Calculations on the (110) facet of C$_{12}$H$_{16}$AgBF$_4$N$_4$O$_2$ in P$\bar{4}$, No. 81 (terminated by F over HF, AgB, F (out of HF) and N, from the bulk band edges) with HSE yield an ionization potential of 8.63 eV. With HSE, we obtain for the (001) facet of CsErSiS$_4$ in P2$_1$2$_1$2$_1$, No. 19 (terminated by Cs over S, from the bulk band edges) (remark: 4f levels left out) an ionization potential of 4.27 eV.